Computed values

r2SCAN+rVV10//rev-vdW-DF2 run on SiBr2 adsorbed on Si-terminated ZrSi2(021) (axes c < a < b) (remark: the same calculation in rev-vdW-DF2 missed its lab check; some starts fell apart, so it may be short-lived) finished: binding energy to the surface (negative if bound) = -2.77 eV, formation energy relative to HBr(g), SiH4(g) and H2(g) = -2.71 eV
vdW-DF2 run on SiMe3(OEt) adsorbed on Ru(0001), with a quarter layer of O in hcp hollows (2×2), undissociated, 0.99 molecules/nm² (remark: not checked against measurements) finished: ΔE_ads (negative means binding) = -0.67 eV